Computed values

At the r²SCAN+rVV10 level, RuIBr2 (#38) shows a formation energy of -0.31 eV per atom. According to r2SCAN meta-GGA, Ti4NbGa3 (#139) has a formation energy of -0.45 eV per atom. At the r²SCAN+U+rVV10 level, TlMnICl2 (P21/m) shows a formation energy of -1.19 eV per atom. According to r2SCAN meta-GGA, K2(O2)Cl (#139) has a formation energy of -1.42 eV per atom. According to r²SCAN+U, Cs2Rb3PuO6 (#12) has a formation energy of -2.03 eV per atom. At the r2SCAN meta-GGA level, Sc3InGa2 (#123) shows a formation energy of -0.61 eV per atom. At the r2SCAN meta-GGA level, Tb2Al3Si2 (#12) shows a formation energy of -0.59 eV per atom. At the r2SCAN meta-GGA level, Mn3Pd4Ge (I4/mmm) shows a formation energy of -0.48 eV per atom.